First-principles data

Q: What does PBEsol ΔSCF on r2SCAN+rVV10 geometries give for a surface Mo atom (bonded to 10 Mo, and to Al of the adsorbate; level with the adsorbate-free surface's top heavy atom; one of 3 alike) beside reacted AlHMe2 (split into CH3Al (on Mo), H (on Mo) and CH3 (on Mo)) on bare Mo(110) surface (adsorbed at a surface density of 0.89 × 10¹⁴ per cm²) (remark: its lab check passed, but had no case like this; other products may be lower)?
A: The Mo 3d5/2 BE (vs. E_F, one-point calibration to experiment) is 227.54 eV and the binding energy offset of the molybdenum 3d5/2 photoemission peak from the substrate's own peak is -0.36 eV.

Q: What does B2GP-PLYP-D3(BJ)//ωB97X-D3(BJ) give for gaseous CoCl(CO) (name: carbonylchlorocobalt) (remark: not checked against measurements; the double hybrid and the other functionals disagree)?
A: The vertical electron affinity (VEA) is 0.76 eV.